DFT results

Compound; Theory; Separation in the product of the hydrogen and sulfur atoms whose bond was cleaved [Å]; BO_Mayer(H–S) of the broken bond in the product; Interatomic distance R(Mo-S) of the newly created bond in the product [Å]; Mayer bond order (MBO) of the newly formed Mo–S bond in the product; Interatomic distance R(H-O) of the newly created bond in the product [Å]; Mayer bond order (MBO) of the newly formed H–O bond in the product
gas-phase addition pathway from MoOCl₄ + H₂S to Mo(OH)(SH)Cl₄; ωB97X-D3(BJ); 4.46; 0.00; 2.34; 1.30; 0.97; 0.91